Hf2BaO5 (#12), H(O) (site 5 of 8), site fraction 1/30; DFT (r2SCAN); lattice constant a 18.25 Å; lattice constant b 4.125 Å; lattice constant c 9.720 Å; mean distance from the doped site to its nearest neighbour 2.009 Å; change in volume per atom -0.521 %
Sn2Ag3Au7 (#10), In(Sn), site fraction 1/4; DFT (r2SCAN); lattice constant a 3.974 Å; lattice constant b 4.099 Å; lattice constant c 14.71 Å; mean distance from the doped site to its 8 nearest neighbours 2.852 Å; change in volume per atom -0.301 %
breyite (CaSiO3), Na(Ca) (site 3 of 3), site fraction 1/6; DFT (r2SCAN); lattice constant a 6.599 Å; lattice constant b 6.643 Å; lattice constant c 9.405 Å; mean distance from the doped site to its 6 nearest neighbours 2.584 Å; change in volume per atom 0.617 %
SnS (#129); DFT (PBEsol); lattice constant a 4.060 Å; lattice constant c 5.740 Å; density 5.293 g/cm³; mean distance to the nearest neighbour 2.849 Å; shortest distance between two atoms 2.849 Å [experiment: SnS (Pnma): density 5.08 g/cm³ (288 to 298 K)]
L12 TiAl3 (Pm-3m), Pd substituting for Ti, 1 in 8; DFT (r2SCAN); lattice constant a 3.955 Å; mean distance from the doped site to its 12 nearest neighbours 2.788 Å; change in volume per atom -0.082 %
AuRb3Br2 (#71); hybrid DFT (HSE06); lattice constant a 4.960 Å; lattice constant b 7.029 Å; lattice constant c 14.95 Å; density 3.907 g/cm³; mean distance to the nearest neighbour 3.488 Å; mean distance from Rb to its 6 nearest neighbours 3.516 Å
MgCd3Sn2O8 (Pm); hybrid DFT (HSE06); lattice constant a 5.462 Å; lattice constant b 3.159 Å; lattice constant c 9.891 Å
CaGeTe2 (#166); DFT (r2SCAN); lattice constant a 4.372 Å; lattice constant c 21.70 Å
Zn3NbTi2 (#123); DFT (r2SCAN); lattice constant a 2.835 Å; lattice constant c 11.50 Å; density 6.913 g/cm³; mean distance to the nearest neighbour 2.762 Å; shortest distance between two atoms 2.751 Å
BaSb3 (C2/m), Bi substituting for Sb (3-fold site), 1 in 24; DFT (r2SCAN); lattice constant a 10.93 Å; lattice constant b 8.655 Å; lattice constant c 6.570 Å; mean distance from the doped site to its 3 nearest neighbours 2.946 Å; change in volume per atom 0.289 %
Ga2AuNiRh4 (#123), Ge(Ga) (next to 4 Ni and 8 Rh), site fraction 1/8; DFT (PBEsol); lattice constant a 4.010 Å; lattice constant c 6.795 Å; mean distance from the doped site to its 12 nearest neighbours 2.636 Å; change in volume per atom 0.042 %
RuCaBa2Se6 (#12); DFT (PBEsol); lattice constant a 9.495 Å; lattice constant b 11.87 Å; lattice constant c 6.690 Å; density 5.522 g/cm³; mean distance to the nearest neighbour 2.691 Å; mean distance from Ru to its 6 nearest neighbours 2.536 Å
LiCl (#194); hybrid DFT (HSE06); lattice constant a 3.574 Å; lattice constant c 6.028 Å; density 2.111 g/cm³; mean distance to the nearest neighbour 2.555 Å; shortest distance between two atoms 2.555 Å [experiment: LiCl (Fm-3m): density 2.07 g/cm³ (theoretical density)]
AlY3O (#221), Ta(Y), site fraction 1/24; DFT (r2SCAN); lattice constant a 4.702 Å; mean distance from the doped site to its 2 nearest neighbours 2.309 Å; change in volume per atom -1.062 %
Zn4Mg4S5Te3 (#156), As(Te) (site 3 of 3), site fraction 1/9; DFT (r2SCAN); lattice constant a 4.068 Å; lattice constant c 27.10 Å; mean distance from the doped site to its 4 nearest neighbours 2.471 Å; change in volume per atom -1.349 %
SnGeSeTe (#6); r2SCAN+rVV10; lattice constant a 4.695 Å; lattice constant b 4.111 Å; lattice constant c 11.51 Å; density 5.949 g/cm³; mean distance to the nearest neighbour 2.703 Å; mean distance from Se to its nearest neighbour 2.576 Å